Computed values

Within r2SCAN+rVV10, Tm₂ZrS₅ (space group Pnma) is found to have a mean atomic volume of 19.6 Å3/atom.

Within r²SCAN, Ag₂InTe₃ (space group Imm2) is found to have a bulk elastic modulus of 43 GPa.

CsLu₃Zr₂N₆ (space group P3̄m1) was studied in r²SCAN, where its mean atomic volume equals 14.5 Å3/atom.

The (111) surface of MnCo2Si3 (space group Cmmm) was studied in r²SCAN, where its work function Φ equals 4.63 eV.

Within r²SCAN, MnIr3 (space group P63/mmc) is found to have a vF (rms) of 2.32 10⁵ m/s, a plasma frequency along the a axis of 2.74 eV, a plasma frequency along the b axis of 2.74 eV and a plasma frequency along the c axis of 3.74 eV.

Within HSE, LiHf3NiPd2AlSn2 (space group Imm2) is found to have a computed VBM–CBM gap of 0.70 eV.

HfHgB (space group P3̄m1) was studied in r2SCAN+rVV10, where its mean atomic volume equals 15.4 Å3/atom.

Within r2SCAN+U, GaIrV₂O₈ (space group Cm) is found to have a mass per unit volume of 6.72 g/cc and an energy relative to competing phases of 72 meV per atom.